Calculated properties

| compound | case | method | length of the shortest silicon–cobalt bond [Å] | length of the longest silicon–cobalt bond [Å] | length of the shortest silicon–silicon bond [Å] | largest bond length d(Si–Si) [Å] | distance from surface Si to the bonded N atom of the adsorbate [Å] |
|---|---|---|---|---|---|---|---|
| bare CoSi2(111), ending in a Si-Co-Si trilayer | surface Si atom (bonded to 3 Co and 3 Si, and to N of the adsorbate; level with the adsorbate-free surface's top heavy atom) beside intact adsorbed HNMe2, coverage 0.91 per nm² | r2SCAN+rVV10 | 2.27 | 2.29 | 2.59 | 2.60 | 1.98 |